Calculated properties

tetradymite (Bi2Te2S) (R-3m), temperature: 600, bands: hse06 by Boltzmann transport at a constant relaxation time (r2SCAN's bands fitted to HSE06's, with spin-orbit coupling) -> Seebeck coefficient S at 600 K and zero doping -92 μV K⁻¹